First-principles data

a-InGaO (In:Ga = 1:1), In atom (bonded to 5 O; 3.96 Å from the defect) at interstitial H (charge -1; as H on metal; nearest metals Ga at 1.7 Å, In at 1.9 Å, Ga at 2.9 Å, Ga at 3.0 Å and In at 3.5 Å)
functional: HSE06 on r²SCAN geometries
remark: such values missed their lab check, which had only other elements; a learned potential made the glass; usually not the lowest form at this charge
quadrupole coupling C_Q of ¹¹⁵In: 303 MHz

amorphous In-Ga-Zn oxide (In:Ga:Zn = 10:1:1), In atom (bonded to 6 O; 2.64 Å from the defect) at interstitial H (charge +1; as a hydroxyl; nearest metals In at 2.4 Å, In at 2.6 Å, In at 2.7 Å, In at 2.8 Å and In at 3.1 Å)
functional: LAK on r²SCAN geometries
remark: such values missed their lab check, which had only other elements; a learned potential made the glass
quadrupole coupling C_Q of ¹¹⁵In: 181 MHz

amorphous multicomponent oxide with In, Ga and Zn cations in a mole ratio of 3:2:1, In atom (bonded to 5 O and 1 H; to 5 O without the defect; 2.01 Å from the defect) at an O vacancy holding one H (charge +1; as H on metal; the missing O was bonded to 2 In, 1 Ga and 1 Zn; nearest metals In at 2.0 Å, In at 2.1 Å, Ga at 2.7 Å, Zn at 2.9 Å and Zn at 3.0 Å)
functional: LAK on r²SCAN geometries
remark: such values missed their lab check, which had only other elements; a learned potential made the glass
quadrupole coupling C_Q of ¹¹⁵In: -147 MHz

amorphous In₂O₃, In atom (bonded to 4 O; to 5 O without the defect; 3.61 Å from the defect) at an O vacancy holding one H (charge -1; as H on metal; the missing O was bonded to 3 In; nearest metals In at 1.7 Å, In at 1.9 Å, In at 2.2 Å, In at 3.3 Å and In at 3.7 Å)
functional: HSE06 on r²SCAN geometries
remark: such values missed their lab check, which had only other elements; a learned potential made the glass; the structure isn't a minimum in HSE06; it may ionize in a larger cell; metals trap two of the electrons, and in HSE06 such forms are almost never as stable as charge +1
quadrupole coupling C_Q of ¹¹⁵In: -346 MHz

a-InGaO (In:Ga = 3:1), In atom (bonded to 5 O; to 6 O without the defect; 2.58 Å from the defect) at an O vacancy (charge 0; the missing O was bonded to 4 In; nearest metals In at 1.8 Å, In at 2.0 Å, In at 2.4 Å, In at 2.6 Å and In at 3.3 Å)
functional: LAK on r²SCAN geometries
remark: such values missed their lab check, which had only other elements; a learned potential made the glass; it may ionize in a larger cell; the sign means little, as η is near 1
quadrupole coupling C_Q of ¹¹⁵In: -154 MHz

amorphous In-Zn oxide (In:Zn = 5:1), In atom (bonded to 4 O and 1 H; to 6 O without the defect; 1.91 Å from the defect) at an O vacancy holding one H (charge +1; as H on metal; the missing O was bonded to 4 In; nearest metals In at 2.0 Å, In at 2.3 Å, In at 2.5 Å, In at 2.9 Å and Zn at 3.4 Å)
functional: HSE06 on r²SCAN geometries
remark: such values missed their lab check, which had only other elements; a learned potential made the glass
quadrupole coupling C_Q of ¹¹⁵In: 144 MHz

amorphous multicomponent oxide with In, Ga and Zn cations in a mole ratio of 1:1:4, In atom (bonded to 6 O; 2.91 Å from the defect) at interstitial H (charge +1; as a hydroxyl; nearest metals Zn at 2.4 Å, Zn at 2.4 Å, Zn at 2.4 Å, Zn at 2.6 Å and In at 2.7 Å)
functional: r²SCAN
remark: such values missed their lab check, which had only other elements; a learned potential made the glass; includes a lasting rearrangement of the glass
quadrupole coupling C_Q of ¹¹⁵In: 349 MHz
field-gradient asymmetry η: 0.53

a-InZnO (In:Zn = 2:1), In atom (bonded to 5 O and 1 H; to 5 O without the defect; 2.06 Å from the defect) at interstitial H (charge -1; as H on metal; nearest metals In at 2.0 Å, In at 2.1 Å, In at 2.8 Å, In at 3.0 Å and Zn at 3.0 Å)
functional: r²SCAN
remark: such values missed their lab check, which had only other elements; a learned potential made the glass; usually not the lowest form at this charge; includes a lasting rearrangement of the glass
quadrupole coupling C_Q of ¹¹⁵In: 146 MHz
field-gradient asymmetry η: 0.74